Computed values

With optB88-vdW, we obtain for the MgTi4Rh5(110) surface [P4/mmm] (8.8 Å thin film) a DOS within ~0.2 eV of E_F of 0.629 states/eV per atom.
Calculations on the (11-20) surface of SrZnGa [P63/mmc] (6.8 Å film) with HISS+SOC (remark: doubtful) yield a DOS within ~0.2 eV of E_F of 0.628 states/eV per atom.
Calculations on a slab model of the (10-10) surface of ScZr2Zn6 (~13 Å slab cut parallel to {11-20} of the hexagonal parent structure, with Mg occupying the outermost Zn sites) with HSE06 yield a DOS within ~0.2 eV of E_F of 0.527 states/eV per atom.
With r2SCAN, we obtain for the CoNi2Cu(110) surface [P4/mmm] (3.5 Å thin film) a DOS within ~0.2 eV of E_F of 1.016 states/eV per atom, a spin polarisation near the Fermi level of -71.17 % and a maximum local spin moment of 2.097 μB.
Calculations on Ag4In5 [C2/m] with r2SCAN yield a DOS within ~0.2 eV of E_F of 0.328 states/eV per atom.
Calculations on VWMoRu [F-43m] with PBEsol yield a DOS within ~0.2 eV of E_F of 0.943 states/eV per atom, an avg. Fermi velocity v_F of 3.497 10⁵ m/s, a shear modulus (VRH average) of 118.8 GPa, an aggregate Young's modulus Y (VRH) of 313.2 GPa, a C11 of 453.0 GPa and a C12 of 203.5 GPa.
With vdW-DF3-opt1, we obtain for Hf3ZnO [Cmcm] a DOS within ~0.2 eV of E_F of 0.618 states/eV per atom.
Calculations on BaNiGe [P4/nmm] with r2SCAN yield a DOS within ~0.2 eV of E_F of 0.685 states/eV per atom.
Calculations on the (100) surface of YMnFeGe2 [I-4m2] (7.8 Å film) with HSE06 yield a DOS within ~0.2 eV of E_F of 0.326 states/eV per atom, a spin polarisation near the Fermi level of -26.55 % and a maximum local spin moment of 4.075 μB.
Calculations on the TiTaMo4(010) surface [Cmmm] (19.1 Å thin film) with EV93 yield a DOS within ~0.2 eV of E_F of 1.054 states/eV per atom.
Calculations on the La6IrCo(10-10) surface [R-3] (5.9 Å thin film) with HSE06 yield a DOS within ~0.2 eV of E_F of 0.829 states/eV per atom.
With HSE06, we obtain for the La2Ni(110) surface [C2/m] (10.5 Å thin film) a DOS within ~0.2 eV of E_F of 0.942 states/eV per atom.
With HSE06+D3(BJ), we obtain for a sheet of Ni2SnTe2 [P63/mmc] (2 layers) a DOS within ~0.2 eV of E_F of 0.428 states/eV per atom.
Calculations on the (11-20) surface of RuCoCu2Al6 [P3m1] (8.2 Å film) with BLYP yield a DOS within ~0.2 eV of E_F of 0.480 states/eV per atom.
With r2SCAN, we obtain for the (10-10) surface of YNiSn [P-62m] (6.2 Å film) a DOS within ~0.2 eV of E_F of 0.730 states/eV per atom.
With r2SCAN, we obtain for the NbRh2Al(110) surface [P4/mmm] (6.1 Å thin film) a DOS within ~0.2 eV of E_F of 0.603 states/eV per atom.
Calculations on the ZrAuGa(11-20) surface [P-6m2] (4.3 Å thin film) with optB88-vdW yield a DOS within ~0.2 eV of E_F of 1.276 states/eV per atom.
With PBEsol, we obtain for the IrRh2Ni2Al5(110) surface [P4/mmm] (6.2 Å thin film) a DOS within ~0.2 eV of E_F of 0.475 states/eV per atom.
Calculations on Zr6Al2P [P-62m] with r2SCAN yield a DOS within ~0.2 eV of E_F of 0.880 states/eV per atom.
With PBEsol, we obtain for the (101) surface of Sc3Co2Zn [P4/mmm] (8.9 Å film) a DOS within ~0.2 eV of E_F of 0.970 states/eV per atom.
Calculations on the W5Mo(110) surface [C2/m] (6.0 Å thin film) with PBEsol yield a DOS within ~0.2 eV of E_F of 1.100 states/eV per atom.
Calculations on the (110) surface of HfNb2Mo [P4/mmm] (6.8 Å film) with TM yield a DOS within ~0.2 eV of E_F of 1.161 states/eV per atom.
Calculations on the Mg2Pd3Zn4(010) surface [C2/m] (3.9 Å thin film) with MS-PBEl yield a DOS within ~0.2 eV of E_F of 0.386 states/eV per atom.
Calculations on the BaRhPt2Ga4(10-10) surface [R-3m] (3.7 Å thin film) with r2SCAN (remark: doubtful) yield a DOS within ~0.2 eV of E_F of 0.576 states/eV per atom.
With HSE06, we obtain for the (110) surface of LaYAgZn [F-43m] (15.5 Å film) a DOS within ~0.2 eV of E_F of 0.678 states/eV per atom.
With HSE06, we obtain for the (100) surface of LiRaAgAs2 [I-4m2] (6.9 Å film) a DOS within ~0.2 eV of E_F of 0.171 states/eV per atom.
Calculations on the TaNiGa(11-20) surface [P-6m2] (4.1 Å thin film) with optPBE-vdW yield a DOS within ~0.2 eV of E_F of 0.972 states/eV per atom.
With r²SCAN+rVV10, we obtain for the Ni3Ga2Al(110) surface [P4/mmm] (8.1 Å thin film) a DOS within ~0.2 eV of E_F of 0.494 states/eV per atom.
Calculations on the Ba2CaIn2Sb4(010) surface [C2/m] (10.2 Å thin film) with HSE06 (remark: doubtful) yield a DOS within ~0.2 eV of E_F of 0.329 states/eV per atom.
Calculations on TaRh2Ga [P4/mmm] with r²SCAN+SOC yield a DOS within ~0.2 eV of E_F of 0.451 states/eV per atom and an avg. Fermi velocity v_F of 6.328 10⁵ m/s.
Calculations on the (001) surface of NiAl3 [Pnma] (9.6 Å film) with PBEsol yield a DOS within ~0.2 eV of E_F of 0.408 states/eV per atom.
Calculations on protactinium dioxide [Fm-3m] with HISS yield a DOS within ~0.2 eV of E_F of 0.501 states/eV per atom and an avg. Fermi velocity v_F of 3.486 10⁵ m/s.